DFT results

Q: What does r²SCAN+D3(BJ) give for K3LiO2 in Ibam, orthorhombic?
A: The εs is 8.9.

Q: What does r2SCAN give for CoCu5 in P4/mmm, tetragonal?
A: The mass per unit volume is 9.172 g/cm^3, the average nearest-neighbor distance is 2.495 Å, the unit-cell edge length a is 2.495 Å, the unit-cell edge length c is 10.96 Å and the mean distance between the copper site and the 12 closest atoms is 2.523 Å.

Task: estimate the r2SCAN result for Y2Pt3NiAl2 in P3m1, trigonal.
Answer: near-Fermi-level density of states (DOS, window half-width ≈ 0.2 eV) 0.542 states/eV per atom

Task: estimate the PBEsol result for In2AlN2Sb in P3m1, trigonal.
Answer: lowest Γ-point phonon frequency excluding acoustic modes (imaginary reported as negative) 12.81 cm⁻¹